CsKGeSe2S [C2/m, monoclinic] by r2SCAN+rVV10 -> electrons per atom (filled shells, Cs 5p) 6.0, band centre from the valence band top (filled shells, Cs 5p) -7.62 eV, electrons per atom (filled shells, K 3p) 6.0, band centre from the valence band top (filled shells, K 3p) -13.08 eV, electrons per atom (filled shells, Ge 4s) 1.2, band centre from the valence band top (filled shells, Ge 4s) -9.36 eV
Heusler Pd2MnSb [Fm-3m, cubic] by DFT-r2SCAN -> electrons per atom (filled shells, Sb 5p) 3.7, band centre from the Fermi level (filled shells, Sb 5p) -4.34 eV
AgIn5Ga2 [Cmcm, orthorhombic] by DFT-r2SCAN -> electrons per atom (filled shells, Ag 4d) 9.7, band centre from the Fermi level (filled shells, Ag 4d) -5.39 eV, electrons per atom (filled shells, In 5s) 1.3, band centre from the Fermi level (filled shells, In 5s) -4.74 eV, electrons per atom (filled shells, In 5p) 1.7, band centre from the Fermi level (filled shells, In 5p) -3.54 eV
Zr2NiSi [P21/m] by DFT-r2SCAN -> electrons per atom (filled shells, Zr 4d) 3.1, band centre from the Fermi level (filled shells, Zr 4d) -1.85 eV, electrons per atom (filled shells, Ni 3d) 8.8, band centre from the Fermi level (filled shells, Ni 3d) -2.33 eV, electrons per atom (filled shells, Si 3p) 3.2, band centre from the Fermi level (filled shells, Si 3p) -2.84 eV
Y4MgCr3O12 [P-1] by r2SCAN+U -> electrons per atom (filled shells, Y 4d) 1.2, band centre from the valence band top (filled shells, Y 4d) -3.73 eV, electrons per atom (filled shells, Cr 3d) 4.0, band centre from the valence band top (filled shells, Cr 3d) -2.72 eV, electrons per atom (filled shells, O 2p) 5.0, band centre from the valence band top (filled shells, O 2p) -3.21 eV
LaVOTe2 [C2/m, monoclinic] by DFT-r2SCAN -> electrons per atom (filled shells, La 5d) 1.5, band centre from the Fermi level (filled shells, La 5d) -4.03 eV, electrons per atom (filled shells, La 4f) 0.2, band centre from the Fermi level (filled shells, La 4f) -2.86 eV, electrons per atom (filled shells, V 3d) 3.7, band centre from the Fermi level (filled shells, V 3d) -1.58 eV
In [Cmcm, orthorhombic] by DFT-r2SCAN -> electrons per atom (filled shells, In 5s) 1.3, band centre from the Fermi level (filled shells, In 5s) -4.61 eV, electrons per atom (filled shells, In 5p) 1.7, band centre from the Fermi level (filled shells, In 5p) -3.47 eV
Co2RuAl3 [P4/mmm, tetragonal] by DFT-r2SCAN -> electrons per atom (filled shells, Co 3d) 8.1, band centre from the Fermi level (filled shells, Co 3d) -1.76 eV, electrons per atom (filled shells, Ru 4d) 7.7, band centre from the Fermi level (filled shells, Ru 4d) -2.26 eV, electrons per atom (filled shells, Al 3p) 2.2, band centre from the Fermi level (filled shells, Al 3p) -4.05 eV